Calculated properties

GGA-PBE run on MgO4Zn3 (Pm-3m, cubic), Sb_Zn defect, substituted fraction x = 1/12 finished: a = 4.393 Å, mean dopant-site bond length (CN = 6) = 2.295 Å, atomic volume change ΔΩ/Ω0 = 5.763 %
GGA-PBEsol run on O8SiTi3 (P-4m2, tetragonal), N_O defect (next to 2 Ti), substituted fraction x = 1/16 finished: a = 5.717 Å, cell parameter along the c axis = 8.266 Å, mean dopant-site bond length (CN = 2) = 1.874 Å, atomic volume change ΔΩ/Ω0 = 0.835 %
GGA-PBEsol run on CSi3 (P-4m2, tetragonal) finished: a = 3.415 Å, cell parameter along the c axis = 5.002 Å
r2SCAN+rVV10 run on ScGe2SbTe5 (P3m1), Cl substituting for Te (next to 6 Ge), 20% Cl finished: a = 4.240 Å, cell parameter along the c axis = 16.71 Å, mean dopant-site bond length (CN = 6) = 2.965 Å, atomic volume change ΔΩ/Ω0 = -0.507 %
GGA-PBEsol run on AgAl2Co (P4/mmm, tetragonal) finished: a = 2.854 Å, cell parameter along the c axis = 6.684 Å, theoretical density = 6.733 g/cc, average nearest-neighbor distance = 2.540 Å, separation of the closest pair of atoms = 2.451 Å
GGA-PBEsol run on C2CrSc (P6_3/mmc, hexagonal), N_C defect, substituted fraction x = 1/16 finished: a = 3.218 Å, cell parameter along the c axis = 8.940 Å, mean distance between the dopant and the closest atom = 1.508 Å, atomic volume change ΔΩ/Ω0 = -0.308 %
r2SCAN+D3(BJ) run on trigonal Se (P3_121, trigonal), As_Se defect, substituted fraction x = 1/27 finished: a = 4.252 Å, cell parameter along the c axis = 5.033 Å, mean dopant-site bond length (CN = 2) = 2.424 Å, atomic volume change ΔΩ/Ω0 = -3.154 %
GGA-PBEsol run on zinc-blende SiGe (F-43m), Ga substituting for Si, 12.5% Ga finished: a = 5.574 Å, mean dopant-site bond length (CN = 4) = 2.423 Å, atomic volume change ΔΩ/Ω0 = 0.916 %
r²SCAN run on Cd3Se4Zn (Pc, monoclinic) finished: a = 6.964 Å, unit-cell parameter b = 8.524 Å, cell parameter along the c axis = 7.344 Å, theoretical density = 5.474 g/cc, average nearest-neighbor distance = 2.555 Å, angle between the a and c axes of the conventional cell = 90.02 degrees
GGA-PBEsol run on Ge2SiSn (P3m1, trigonal) finished: a = 4.118 Å, cell parameter along the c axis = 6.791 Å
PBE+D3(BJ) run on PdS3Se3Ta2 (Cm, monoclinic) finished: a = 12.00 Å, unit-cell parameter b = 3.292 Å, cell parameter along the c axis = 10.06 Å, theoretical density = 7.391 g/cc, average nearest-neighbor distance = 2.450 Å, angle between the a and c axes of the conventional cell = 115.0 degrees
GGA-PBEsol run on NaNbO3 (R3m) finished: a = 5.576 Å, cell parameter along the c axis = 6.878 Å, theoretical density = 4.408 g/cc, average nearest-neighbor distance = 2.024 Å, mean Na–neighbor distance (3 nearest neighbors) = 2.551 Å; vs expt.: NaNbO3 (lueshite, Pbcm): density = 4.44 g/cm³
GGA-PBE run on LiMgP (P-62m, hexagonal) finished: a = 6.548 Å, cell parameter along the c axis = 3.854 Å
GGA-PBE run on W2Mo5 (C2/m), Cr substituting for Mo (site 3 of 3), 1 in 20 finished: a = 9.449 Å, unit-cell parameter b = 4.474 Å, cell parameter along the c axis = 5.246 Å, mean dopant-site bond length (CN = 8) = 2.714 Å, atomic volume change ΔΩ/Ω0 = -0.809 %
GGA-PBE run on cubic CaF2 finished: a = 5.509 Å; vs expt.: a = 5.45 Å
GGA-PBEsol run on Cd2SSe (P4/mmm, tetragonal) finished: a = 3.899 Å, cell parameter along the c axis = 5.522 Å
GGA-PBEsol run on S4Se2Sn3, P_S defect (site 2 of 4) in a sheet, substituted fraction x = 1/12 finished: a = 3.709 Å, unit-cell parameter b = 19.02 Å, thickness d from the bottommost to the topmost atom = 3.238 Å, mean dopant-site bond length (CN = 3) = 2.610 Å, relative change in area per atom = -0.821 %
GGA-PBE run on HfO6Pb2Ti (Amm2, orthorhombic), Zr_Hf defect, substituted fraction x = 1/4 finished: a = 8.007 Å, unit-cell parameter b = 5.821 Å, cell parameter along the c axis = 6.001 Å, mean dopant-site bond length (CN = 6) = 2.112 Å, atomic volume change ΔΩ/Ω0 = 0.493 %
GGA-PBEsol run on AlGa2InO6 (R3, rhombohedral), Ge_In defect, substituted fraction x = 1/4 finished: a = 5.059 Å, cell parameter along the c axis = 13.57 Å, mean dopant-site bond length (CN = 6) = 2.071 Å, atomic volume change ΔΩ/Ω0 = -0.487 %
PBE+D3(BJ) run on S3Sb4Te3 (Cm, monoclinic) finished: a = 19.34 Å, unit-cell parameter b = 4.074 Å, cell parameter along the c axis = 7.045 Å, theoretical density = 5.825 g/cc, average nearest-neighbor distance = 2.835 Å, angle between the a and c axes of the conventional cell = 97.17 degrees
GGA-PBE run on wurtzite GaN (P63mc) finished: a = 3.218 Å, cell parameter along the c axis = 5.242 Å; vs expt.: a = 3.189, c = 5.186 Å (hexagonal)
GGA-PBE run on CdTe2Zn (R3m, rhombohedral), Ag_Zn defect, substituted fraction x = 1/7 finished: a = 4.510 Å, cell parameter along the c axis = 22.22 Å, mean dopant-site bond length (CN = 4) = 2.798 Å, atomic volume change ΔΩ/Ω0 = 0.314 %
GGA-PBEsol run on C15 Zn2Zr (Fd-3m, cubic) finished: a = 7.266 Å; vs expt.: a = 7.41 Å (cubic)
r²SCAN run on SnGeSi2O8 (Cmm2), H substituting for O (next to 1 Ge, 1 Si and 1 Sn), 6.25% H finished: a = 6.176 Å, unit-cell parameter b = 6.241 Å, cell parameter along the c axis = 5.826 Å, mean dopant-site bond length (CN = 3) = 1.988 Å, atomic volume change ΔΩ/Ω0 = 1.671 %
GGA-PBEsol run on HfO4Zr (Pban, orthorhombic) finished: a = 5.050 Å, unit-cell parameter b = 5.153 Å, cell parameter along the c axis = 5.047 Å, theoretical density = 8.438 g/cc, average nearest-neighbor distance = 2.056 Å, mean Zr–neighbor distance (8 nearest neighbors) = 2.213 Å
r²SCAN run on In2SeTe, nanosheet finished: a = 4.193 Å, unit-cell parameter b = 21.68 Å, average nearest-neighbor distance = 2.717 Å, thickness d from the bottommost to the topmost atom = 5.771 Å, mean Se–neighbor distance (3 nearest neighbors) = 2.672 Å
GGA-PBE run on wurtzite MgTe finished: a = 4.609 Å, cell parameter along the c axis = 7.498 Å, theoretical density = 3.657 g/cc, average nearest-neighbor distance = 2.818 Å, mean Mg–neighbor distance (4 nearest neighbors) = 2.819 Å; vs expt.: a = 4.529, c = 7.345 Å (wurtzite), density = 3.85 g/cm³ (wurtzite)
GGA-PBE run on delta3-MoN, O_N defect (site 2 of 2), substituted fraction x = 1/16 finished: a = 5.737 Å, cell parameter along the c axis = 5.684 Å, mean dopant-site bond length (CN = 6) = 2.245 Å, atomic volume change ΔΩ/Ω0 = 0.209 %
r²SCAN run on As2Ga3Sb (P3m1, trigonal), S_Sb defect (site 2 of 2), substituted fraction x = 1/6 finished: a = 4.125 Å, cell parameter along the c axis = 20.02 Å, mean dopant-site bond length (CN = 4) = 2.487 Å, atomic volume change ΔΩ/Ω0 = -0.749 %
rev-vdW-DF2 run on PtSeTe (P3m1, trigonal) finished: a = 3.940 Å, cell parameter along the c axis = 5.047 Å
PBE+D3(BJ) run on MoSeTe (P-6m2, hexagonal), As_Se defect, substituted fraction x = 1/8 finished: a = 3.396 Å, cell parameter along the c axis = 12.94 Å, mean dopant-site bond length (CN = 3) = 2.550 Å, atomic volume change ΔΩ/Ω0 = -1.355 %
GGA-PBE run on Si2TiZr (Pmn2_1, orthorhombic) finished: a = 3.726 Å, unit-cell parameter b = 6.771 Å, cell parameter along the c axis = 5.182 Å, theoretical density = 4.959 g/cc, average nearest-neighbor distance = 2.545 Å, separation of the closest pair of atoms = 2.443 Å